{"formula": "WMn2Ga (110)", "sg": "Fm-3m", "case": "8.3 Å film", "xc": "PET-OMat-S (machine-learned potential)", "specific surface energy [J m⁻²]": 2.19}
{"formula": "Co2PdNi2 (110)", "sg": "I4/mmm", "case": "7.2 Å film", "xc": "MACE-MPA-0 (machine-learned potential)", "specific surface energy [J m⁻²]": 2.03}
{"formula": "SrCrO4", "sg": "I41/a", "case": "(001) surface, 12.3 Å film", "xc": "HSE06", "specific surface energy [J m⁻²]": 0.36}
{"formula": "Mn5Rh (10-10)", "sg": "P-62m", "case": "7.5 Å film", "xc": "PBEsol", "remark": "doubtful", "specific surface energy [J m⁻²]": 3.01}
{"formula": "LuZnSn2", "sg": "P4/nmm", "case": "(100) surface, 8.5 Å film", "xc": "PBEsol", "specific surface energy [J m⁻²]": 1.02}
{"formula": "Fe3Ir", "sg": "Pmmn", "case": "(100) surface, 8.0 Å film", "xc": "r2SCAN", "remark": "doubtful", "specific surface energy [J m⁻²]": 2.14}
{"formula": "YCo2Si2 (100)", "sg": "I4/mmm", "case": "9.6 Å film", "xc": "HISS", "remark": "doubtful: it includes the strain energy of another functional's geometry", "specific surface energy [J m⁻²]": 2.66}
{"formula": "AgCu3 (001)", "sg": "Imma", "case": "14.7 Å film", "xc": "PBEsol", "specific surface energy [J m⁻²]": 1.24}